First-principles data

crystal  space group  method  result
K<sub>5</sub>LiGe<sub>2</sub>O<sub>7</sub>  No. 14  r²SCAN  2p orbital population per O atom (occupied states) 5.2; normalized first moment of the occupied O 2p projected density of states about the VBM -1.30 eV
Li<sub>5</sub>NAt<sub>2</sub>  No. 71  r²SCAN  2p orbital population per N atom (occupied states) 5.0; normalized first moment of the occupied N 2p projected density of states about the VBM -0.25 eV; 6p orbital population per At atom (occupied states) 5.6; normalized first moment of the occupied At 6p projected density of states about the VBM -2.52 eV
C<sub>2</sub>H<sub>8</sub>Br<sub>2</sub>N<sub>4</sub>S<sub>2</sub>Se  No. 14  r²SCAN+rVV10  4p orbital population per Se atom (occupied states) 3.7; normalized first moment of the occupied Se 4p projected density of states about the VBM -2.82 eV; 3p orbital population per S atom (occupied states) 3.9; normalized first moment of the occupied S 3p projected density of states about the VBM -2.91 eV; 4p orbital population per Br atom (occupied states) 5.6; normalized first moment of the occupied Br 4p projected density of states about the VBM -0.77 eV
ordered BaHf<sub>0.5</sub>Zr<sub>0.5</sub>Se<sub>3</sub>  No. 225  r²SCAN+rVV10  5p orbital population per Ba atom (occupied states) 6.0; normalized first moment of the occupied Ba 5p projected density of states about the VBM -13.55 eV; 5d orbital population per Hf atom (occupied states) 2.8; 4d orbital population per Zr atom (occupied states) 2.8; 4p orbital population per Se atom (occupied states) 4.9; normalized first moment of the occupied Se 4p projected density of states about the VBM -2.51 eV
La<sub>4</sub>PtGa<sub>12</sub>  No. 229  r²SCAN  4s orbital population per Ga atom (occupied states) 1.1; mean energy of the filled gallium 4s states measured from the Fermi level -5.92 eV; 4p orbital population per Ga atom (occupied states) 1.9; mean energy of the filled gallium 4p states measured from the Fermi level -3.02 eV
Pd<sub>7</sub>SnBi<sub>2</sub>As<sub>2</sub>  No. 139  r²SCAN  4p orbital population per As atom (occupied states) 3.4; mean energy of the filled arsenic 4p states measured from the Fermi level -3.76 eV
BaMg4Au2  P42/mnm  r²SCAN  5p orbital population per Ba atom (occupied states) 6.0; mean energy of the filled barium 5p states measured from the Fermi level -13.89 eV; 5d orbital population per Au atom (occupied states) 9.8; mean energy of the filled gold 5d states measured from the Fermi level -4.92 eV
Mn<sub>4</sub>CuAlC<sub>2</sub>  No. 187  r²SCAN  3d orbital population per Mn atom (occupied states) 5.6; mean energy of the filled manganese 3d states measured from the Fermi level -2.83 eV; 3d orbital population per Cu atom (occupied states) 9.7; mean energy of the filled copper 3d states measured from the Fermi level -2.93 eV; 3p orbital population per Al atom (occupied states) 2.4; mean energy of the filled aluminum 3p states measured from the Fermi level -3.84 eV
double perovskite LiBa<sub>2</sub>OsO<sub>6</sub>  -  r²SCAN  5p orbital population per Ba atom (occupied states) 5.9; mean energy of the filled barium 5p states measured from the Fermi level -11.85 eV; 5d orbital population per Os atom (occupied states) 4.8; mean energy of the filled osmium 5d states measured from the Fermi level -6.44 eV; 2p orbital population per O atom (occupied states) 5.0; mean energy of the filled oxygen 2p states measured from the Fermi level -3.55 eV
VNi<sub>4</sub>Ru  No. 63  r²SCAN  3d orbital population per V atom (occupied states) 3.9; mean energy of the filled vanadium 3d states measured from the Fermi level -2.39 eV; 3d orbital population per Ni atom (occupied states) 8.8; mean energy of the filled nickel 3d states measured from the Fermi level -2.09 eV; 4d orbital population per Ru atom (occupied states) 7.4; mean energy of the filled ruthenium 4d states measured from the Fermi level -3.24 eV
KTlZnCl<sub>4</sub>  No. 11  r²SCAN+rVV10  3p orbital population per K atom (occupied states) 6.0; normalized first moment of the occupied K 3p projected density of states about the VBM -11.67 eV; 6s orbital population per Tl atom (occupied states) 2.0; normalized first moment of the occupied Tl 6s projected density of states about the VBM -2.64 eV; 6p orbital population per Tl atom (occupied states) 0.7; 3d orbital population per Zn atom (occupied states) 10
Ni4Pd5Pt2  C2/m  r²SCAN  3d orbital population per Ni atom (occupied states) 8.7; mean energy of the filled nickel 3d states measured from the Fermi level -2.08 eV; 4d orbital population per Pd atom (occupied states) 9.3; mean energy of the filled palladium 4d states measured from the Fermi level -3.00 eV; 5d orbital population per Pt atom (occupied states) 9.0; mean energy of the filled platinum 5d states measured from the Fermi level -3.35 eV